DFT results

Q: What does LAK + Boltzmann transport with a constant relaxation time give for PdSn4 in Ccce (r2SCAN structure, axes c < a < b) (remark: the same calculation in r2SCAN missed its lab check on Hall coefficients for a constant mean free path; the mean Hall coefficient's sign depends on the scattering that is assumed)?
A: The initial slope dρ_H/dB of the ordinary Hall resistivity for B ∥ a at 295 K (negative if electron-like) is 1.70 ×10⁻¹⁰ m³/C, the ordinary Hall effect (OHE) coefficient in a weak b-axis magnetic field at 295 K (negative for electrons) is 1.92 ×10⁻¹⁰ m³/C, the weak-field ordinary Hall constant at 295 K for a c-axis field (positive if hole-like) is 2.58 ×10⁻¹⁰ m³/C and the ordinary Hall coefficient R_0 in the weak-field limit at 295 K, averaged over directions (negative for electron-like carriers) is 2.07 ×10⁻¹⁰ m³/C.

Task: estimate the r²SCAN+SOC + Boltzmann transport with a constant relaxation time result for RhZn₁₃ intermetallic in C2/m, no. 12 (r²SCAN geometry, cell setting with c < b < a) (remark: the same calculation in r2SCAN missed its lab check on Hall coefficients for a constant mean free path; a component's sign depends on the scattering that is assumed).
Answer: ordinary Hall coefficient R_0 in the weak-field limit at 295 K, averaged over directions (negative for electron-like carriers) 1.74 ×10⁻¹⁰ m³/C

Q: What does LAK + Boltzmann transport with a constant mean free path give for BaTl₂ intermetallic in P6₃/mmc, no. 194 (geometry optimized at the r²SCAN level) (remark: the same calculation in r2SCAN missed its lab check; the mean Hall coefficient's sign depends on the scattering that is assumed)?
A: The initial slope dρ_H/dB of the ordinary Hall resistivity for B ∥ a at 295 K (negative if electron-like) is 13.5 ×10⁻¹⁰ m³/C, the weak-field ordinary Hall constant at 295 K for a c-axis field (positive if hole-like) is 3.64 ×10⁻¹⁰ m³/C and the ordinary Hall coefficient R_0 in the weak-field limit at 295 K, averaged over directions (negative for electron-like carriers) is 10.2 ×10⁻¹⁰ m³/C.

Task: estimate the r²SCAN + Boltzmann transport with electron-phonon scattering result for LuPd₂Sn intermetallic in Fm3̄m, no. 225 (remark: this method missed its lab check on Hall coefficients for a constant mean free path).
Answer: normal Hall coefficient at 295 K (low field, negative for n-type conduction) 5.93 ×10⁻¹⁰ m³/C and lattice-scattering-limited Hall mobility at 295 K 14 cm²/Vs

Q: What does HSE06 + Boltzmann transport with a constant relaxation time give for Pd2Al in Pnma (r2SCAN structure, axes b < a < c) (remark: the same calculation in r2SCAN missed its lab check on Hall coefficients for a constant mean free path; the mean Hall coefficient's sign depends on the scattering that is assumed)?
A: The initial slope dρ_H/dB of the ordinary Hall resistivity for B ∥ a at 295 K (negative if electron-like) is 1.78 ×10⁻¹⁰ m³/C, the ordinary Hall effect (OHE) coefficient in a weak b-axis magnetic field at 295 K (negative for electrons) is -0.293 ×10⁻¹⁰ m³/C, the weak-field ordinary Hall constant at 295 K for a c-axis field (positive if hole-like) is 1.83 ×10⁻¹⁰ m³/C and the ordinary Hall coefficient R_0 in the weak-field limit at 295 K, averaged over directions (negative for electron-like carriers) is 1.10 ×10⁻¹⁰ m³/C.

Q: What does r²SCAN+SOC + Boltzmann transport with a constant mean free path give for filled skutterudite LaOs₄P₁₂ in Im3̄, no. 204 (geometry optimized at the r²SCAN level) (remark: the same calculation in r2SCAN missed its lab check)?
A: The normal Hall coefficient at 295 K (low field, negative for n-type conduction) is 9.79 ×10⁻¹⁰ m³/C.

Task: estimate the HSE06 + Boltzmann transport with a constant relaxation time result for TiCu3 in Pmmn (r2SCAN structure, axes a < c < b) (remark: the same calculation in r2SCAN missed its lab check on Hall coefficients for a constant mean free path; the mean Hall coefficient's sign depends on the scattering that is assumed; so anisotropic that a polycrystal's value can lie far from the mean).
Answer: initial slope dρ_H/dB of the ordinary Hall resistivity for B ∥ a at 295 K (negative if electron-like) -1.25 ×10⁻¹⁰ m³/C, ordinary Hall effect (OHE) coefficient in a weak b-axis magnetic field at 295 K (negative for electrons) -0.589 ×10⁻¹⁰ m³/C, weak-field ordinary Hall constant at 295 K for a c-axis field (positive if hole-like) 0.142 ×10⁻¹⁰ m³/C and ordinary Hall coefficient R_0 in the weak-field limit at 295 K, averaged over directions (negative for electron-like carriers) -0.568 ×10⁻¹⁰ m³/C

Task: estimate the r²SCAN+SOC + Boltzmann transport with a constant mean free path result for YCBr in C2/m (r2SCAN structure, axes b < a < c) (remark: the same calculation in r2SCAN missed its lab check; without dispersion, so weakly bound layers or chains may lie too far apart; so anisotropic that a polycrystal's value can lie far from the mean; numerically unsure, as it hardly conducts in one direction).
Answer: ordinary Hall coefficient R_0 in the weak-field limit at 295 K, averaged over directions (negative for electron-like carriers) -4.98 ×10⁻¹⁰ m³/C

Task: estimate the LAK + Boltzmann transport with a constant mean free path result for KRh₂As₂ (potassium rhodium arsenide) in I4/mmm, no. 139 (geometry optimized at the r²SCAN level) (remark: the same calculation in r2SCAN missed its lab check; so anisotropic that a polycrystal's value can lie far from the mean).
Answer: initial slope dρ_H/dB of the ordinary Hall resistivity for B ∥ a at 295 K (negative if electron-like) -7.33 ×10⁻¹⁰ m³/C, weak-field ordinary Hall constant at 295 K for a c-axis field (positive if hole-like) -8.17 ×10⁻¹⁰ m³/C and ordinary Hall coefficient R_0 in the weak-field limit at 295 K, averaged over directions (negative for electron-like carriers) -7.61 ×10⁻¹⁰ m³/C

Q: What does LAK + Boltzmann transport with a constant relaxation time give for ZrCuGe in Pnma (r2SCAN structure, axes b < a < c) (remark: the same calculation in r2SCAN missed its lab check on Hall coefficients for a constant mean free path)?
A: The initial slope dρ_H/dB of the ordinary Hall resistivity for B ∥ a at 295 K (negative if electron-like) is 4.73 ×10⁻¹⁰ m³/C, the ordinary Hall effect (OHE) coefficient in a weak b-axis magnetic field at 295 K (negative for electrons) is 3.66 ×10⁻¹⁰ m³/C, the weak-field ordinary Hall constant at 295 K for a c-axis field (positive if hole-like) is 2.85 ×10⁻¹⁰ m³/C and the ordinary Hall coefficient R_0 in the weak-field limit at 295 K, averaged over directions (negative for electron-like carriers) is 3.75 ×10⁻¹⁰ m³/C.

Task: estimate the r²SCAN+SOC + Boltzmann transport with a constant relaxation time result for ZrIn₃ intermetallic in I4/mmm, no. 139 (geometry optimized at the r²SCAN level) (remark: the same calculation in r2SCAN missed its lab check on Hall coefficients for a constant mean free path; so anisotropic that a polycrystal's value can lie far from the mean).
Answer: initial slope dρ_H/dB of the ordinary Hall resistivity for B ∥ a at 295 K (negative if electron-like) -7.24 ×10⁻¹⁰ m³/C, weak-field ordinary Hall constant at 295 K for a c-axis field (positive if hole-like) -3.98 ×10⁻¹⁰ m³/C and ordinary Hall coefficient R_0 in the weak-field limit at 295 K, averaged over directions (negative for electron-like carriers) -6.16 ×10⁻¹⁰ m³/C

Task: estimate the r²SCAN+SOC + Boltzmann transport with a constant mean free path result for TaNiP₂ (tantalum nickel phosphide) in Pnma, no. 62 (r²SCAN geometry, b < a < c setting) (remark: the same calculation in r2SCAN missed its lab check).
Answer: initial slope dρ_H/dB of the ordinary Hall resistivity for B ∥ a at 295 K (negative if electron-like) 10.8 ×10⁻¹⁰ m³/C, ordinary Hall effect (OHE) coefficient in a weak b-axis magnetic field at 295 K (negative for electrons) 5.05 ×10⁻¹⁰ m³/C, weak-field ordinary Hall constant at 295 K for a c-axis field (positive if hole-like) 2.59 ×10⁻¹⁰ m³/C and ordinary Hall coefficient R_0 in the weak-field limit at 295 K, averaged over directions (negative for electron-like carriers) 6.15 ×10⁻¹⁰ m³/C

Task: estimate the HSE06 + Boltzmann transport with a constant mean free path result for Heusler Pd₂ZrAl in Fm3̄m, no. 225 (geometry optimized at the r²SCAN level) (remark: the same calculation in r2SCAN missed its lab check; the lattice has imaginary phonons at 295 K in one or more functionals).
Answer: normal Hall coefficient at 295 K (low field, negative for n-type conduction) 0.019 ×10⁻¹⁰ m³/C

Q: What does r²SCAN + Boltzmann transport with a constant relaxation time give for CaF2-type PtGa₂ (geometry optimized at the r²SCAN level) (remark: this method missed its lab check on Hall coefficients for a constant mean free path)?
A: The normal Hall coefficient at 295 K (low field, negative for n-type conduction) is 1.22 ×10⁻¹⁰ m³/C.

Task: estimate the LAK + Boltzmann transport with a constant mean free path result for LaRu2As2 in I4/mmm (r2SCAN structure) (remark: the same calculation in r2SCAN missed its lab check; so anisotropic that a polycrystal's value can lie far from the mean).
Answer: initial slope dρ_H/dB of the ordinary Hall resistivity for B ∥ a at 295 K (negative if electron-like) 1.90 ×10⁻¹⁰ m³/C, weak-field ordinary Hall constant at 295 K for a c-axis field (positive if hole-like) -4.86 ×10⁻¹⁰ m³/C and ordinary Hall coefficient R_0 in the weak-field limit at 295 K, averaged over directions (negative for electron-like carriers) -0.352 ×10⁻¹⁰ m³/C

Task: estimate the r²SCAN + Boltzmann transport with a constant relaxation time result for CaAu5 in F-43m (r2SCAN structure) (remark: this method missed its lab check on Hall coefficients for a constant mean free path).
Answer: normal Hall coefficient at 295 K (low field, negative for n-type conduction) -4.86 ×10⁻¹⁰ m³/C